Calculated properties

CdSiN₂ (#122), at 300 K by r²SCAN → κ_L,a 26 W/mK, phonon thermal conductivity along b 26 W/mK, LTC along the c-axis 23 W/mK
Y(SeO3)F (P21/c), at 600 K by r²SCAN → κ_lat 1.7 W/mK, k_L (no isotope scattering) 1.7 W/mK, lattice thermal conductivity κ_L for 100 nm grains 1.5 W/mK, thermal diffusivity α (lattice only) 0.60 mm²/s, C_V per unit volume 2.86 MJ/(m³ K), heat-capacity-weighted anharmonic phonon linewidth as a percentage of frequency 5.0
ZrCl₃ (zirconium trichloride) (#12), at 600 K by r2SCAN+rVV10 → phonon thermal conductivity along b 1.6 W/mK
Ca2MnTaO6 (P21/m), at 300 K by r2SCAN+U → κ_lat 4.8 W/mK, k_L (no isotope scattering) 4.8 W/mK, lattice thermal conductivity κ_L for 100 nm grains 3.6 W/mK, thermal diffusivity α (lattice only) 1.7 mm²/s, C_V per unit volume 2.77 MJ/(m³ K), heat-capacity-weighted anharmonic phonon linewidth as a percentage of frequency 2.2
Al₈C₃N₄ (#166), at 300 K by r²SCAN (remark: metallic, and in good metals electrons carry most of the heat; the lattice part leaves out scattering by electrons, so may be too high) → κ_lat 53 W/mK, k_L (no isotope scattering) 53 W/mK, lattice thermal conductivity κ_L for 100 nm grains 28 W/mK, thermal diffusivity α (lattice only) 22 mm²/s, C_V per unit volume 2.42 MJ/(m³ K), heat-capacity-weighted anharmonic phonon linewidth as a percentage of frequency 0.54
NaCd₂Zn₂P₃ (#166), at 300 K by r²SCAN → κ_lat 3.1 W/mK, k_L (no isotope scattering) 3.2 W/mK, lattice thermal conductivity κ_L for 100 nm grains 2.4 W/mK, thermal diffusivity α (lattice only) 1.7 mm²/s, C_V per unit volume 1.85 MJ/(m³ K), heat-capacity-weighted anharmonic phonon linewidth as a percentage of frequency 3.6
Gd₂SnS₅ (#55), at 300 K by r²SCAN → κ_lat 3.4 W/mK, k_L (no isotope scattering) 3.4 W/mK, lattice thermal conductivity κ_L for 100 nm grains 2.4 W/mK, thermal diffusivity α (lattice only) 1.9 mm²/s, C_V per unit volume 1.80 MJ/(m³ K), heat-capacity-weighted anharmonic phonon linewidth as a percentage of frequency 1.9
GeSi₂Se₆ (#15), at 600 K by r2SCAN+rVV10 → κ_L,a 1.1 W/mK, phonon thermal conductivity along b 0.85 W/mK, LTC along the c-axis 0.86 W/mK